At the optB88-vdW//rev-vdW-DF2 level, the cyclic adsorbate cyclo[C(CHC)CH(O)CHCCCH] on a Ru(10-11) slab (remark: the same calculation in rev-vdW-DF2 missed its lab check) shows an E_form (ref. CH4(g), H2O(g), H2(g)) of 7.71 eV. According to PBEsol ΔSCF on r2SCAN+rVV10 geometries, an N atom (bonded to 3 F, and to Ni of the surface) of intact adsorbed NF3 on pristine NiSi(010) in the Pnma setting with b as the smallest lattice parameter (adsorption density 0.89 nm⁻²) (remark: not checked against measurements; the thin slab distorts; the surface is metastable, as it has a lower form; at best metastable, as a reacted form is lower) has a N 1s binding energy shift relative to N bonded to 3 F in gas-phase NF3, with the work function of the adsorbate-free surface added of -4.22 eV. According to r²SCAN, a Zn atom (bonded to 3 O; 3.40 Å from the defect) at interstitial H (charge -1; as a hydroxyl; nearest metals Zn at 2.4 Å, In at 2.7 Å, Ga at 3.0 Å, Zn at 3.4 Å and Zn at 4.0 Å) in low-density a-InGaZnO4 (ρ = 4.75 g/cm³) (remark: such values missed their lab check; a learned potential made the glass; metals trap two of the electrons, and in HSE06 such forms are almost never as stable as charge +1; includes a lasting rearrangement of the glass) has a ⁶⁷Zn quadrupole coupling C_Q (eQV_zz/h) of 46.1 MHz and an asymmetry parameter of the nuclear quadrupole interaction of 0.40. According to scalar-relativistic CCSD(T), a pair of neutral Si and Y atoms in vacuum (lowest-energy state found, with respect to the isolated atoms) (remark: not checked against measurements; less sure, as one determinant describes the pair poorly) has an energy relative to the separated atoms at R = 1.5 Å of 13.49 eV and an energy relative to the separated atoms at R = 1.6 Å of 8.533 eV. At the scalar-relativistic MP2 level, a pair of neutral Ba and W atoms in vacuum (most stable electronic state found within the spin-unrestricted approach) (remark: less sure, as one determinant describes the pair poorly; unlike r2SCAN's) shows a net number of unpaired spins at a separation of 2.2 Å of 2, a net number of unpaired spins at a separation of 2.4 Å of 2 and a net number of unpaired spins at a separation of 2.6 Å of 6. According to transition-state theory on r2SCAN+rVV10, the reaction [C4H9S]* + Ru(tmm)(CO)3 → [C4H9S]Ru(tmm)(CO)2* + CO (Ru(tmm)(CO)3 = tricarbonyl(trimethylenemethane)ruthenium) at a full inhibitor layer of butanethiol (bound by BuSH + OH* → C4H9S* + H2O; 3.0 per nm²), less one molecule per cell, on hydroxylated ZrO2(-111) in the monoclinic phase, with 4.5 bridging OH/nm² (surface cell area 1.33 nm², p = 10 Pa) (remark: not checked against measurements; an unconfirmed saddle; with estimated vibrations) has a log₁₀ of the net reaction rate per surface site (s⁻¹) at 150 °C, side reactions ignored of -9.2, a log₁₀ of the net reaction rate per surface site (s⁻¹) at 250 °C, side reactions ignored of -7.6 and a log₁₀ of the net reaction rate per surface site (s⁻¹) at 350 °C, side reactions ignored of -6.6. According to r²SCAN, the B interstitial in 3C-SiC [F-43m] (at the energy minimum of the migration path) (remark: not checked against measurements) has a V_rel (q = +3, E_F = VBM) of 1.9 Å^3 and a relaxation volume in charge state +3 with the Fermi level at the conduction band minimum of 0.6 Å^3. According to LAK on r2SCAN geometries, an O atom (bonded to 3 In and 1 Ga; 2.90 Å from the defect) at an O vacancy holding one H (charge +1; as H on metal; the missing O was bonded to 2 In and 1 Ga; nearest metals In at 2.1 Å, In at 2.1 Å, Ga at 2.8 Å, Zn at 3.7 Å and Ga at 3.9 Å) in amorphous 2:1:1 indium-gallium-zinc oxide (remark: such values missed their lab check; a learned potential made the glass; includes a lasting rearrangement of the glass) has a ¹⁷O quadrupole coupling constant (C_Q) of -1.83 MHz. According to transition-state theory on r2SCAN+rVV10, the reaction Ru(dmbd)(CO)3 → Ru(dmbd)(CO)2* + CO* (Ru(dmbd)(CO)3 = tricarbonyl(2,3-dimethylbutadiene)ruthenium) at a full inhibitor layer of acetic acid (bound by AcOH → C2H3O2* + ½ H2; 5.6 per nm²), less one molecule per cell, on clean (100)-oriented TiN surface (surface cell area 1.78 nm², p = 10 Pa) (remark: not checked against measurements; no saddle was found; the products lie above the transition state; with estimated vibrations) has a log10 of forward reaction events per site per second at 250 °C, disregarding the reverse reaction of -2.9. At the HSE06 ΔSCF on r2SCAN+rVV10 geometries level, a C atom (bonded to 3 H and C) of intact adsorbed BuNH2 on amorphous Si3N4 slab terminated by NH2 (4.3 nm⁻²) and NH (4.3 nm⁻²) (adsorption density 0.86 nm⁻²) (remark: not checked against measurements; one small patch, and a learned potential made the glass; the surface is metastable, as it has a lower form; a bond of the surface opens) shows a core-level C 1s binding-energy shift (relative to C bonded to 3 H and C in gaseous BuNH2) of -0.45 eV. At the r²SCAN level, an O atom (bonded to 3 Ga; 3.02 Å from the defect) at an O vacancy holding one H (charge -1; as H on metal; the missing O was bonded to 3 Ga; nearest metals Ga at 1.6 Å, Ga at 1.6 Å, Ga at 2.1 Å, Ga at 3.3 Å and Ga at 3.4 Å) in amorphous Ga2O3 (a-Ga2O3) (remark: such values missed their lab check; a learned potential made the glass; metals trap two of the electrons, and in HSE06 such forms are almost never as stable as charge +1) shows a ¹⁷O quadrupole coupling constant (C_Q) of 6.31 MHz and an asymmetry parameter of the nuclear quadrupole interaction of 0.41. According to ωB97M(2)//PBE0-D3(BJ), the gas-phase reaction InH2(NMe2) → InH(NMe2) + H (remark: not checked against measurements) has a BDE at 298 K of 303.4 kJ/mol.